Computed values

We ran r2SCAN on a (110)-oriented HfWO4 surface [I4_1md, #109] (film 7.2 angstroms in thickness) and found that its mean distance to the nearest neighbour is 1.923 Å, its distance between the film's outermost nuclei is 7.074 Å and its shortest distance between two atoms is 1.813 Å.

When a slab cut parallel to the (11-20) plane of ScPdSi (about 11 Å thick, orientation given in the ordered crystal's axes, with silver in place of the outermost palladium) is calculated with PBEsol, the mean distance to the nearest neighbour is 2.567 Å, the height between the outermost atoms is 8.780 Å and the distance from a replaced site to the nearest atom of the rest of the film is 2.539 Å.

We ran PBEsol on a (100)-oriented PbSnS2 surface [Pmmn, #59] (film 6.2 angstroms in thickness) and found that its mean distance to the nearest neighbour is 2.741 Å, its distance between the film's outermost nuclei is 3.943 Å and its shortest distance between two atoms is 2.632 Å.

We ran r2SCAN on a (11-20)-oriented SrAg2Zn surface [R3m, #160] (film 9.1 angstroms in thickness) and found that its mean distance to the nearest neighbour is 2.800 Å, its distance between the film's outermost nuclei is 6.770 Å and its shortest distance between two atoms is 2.609 Å.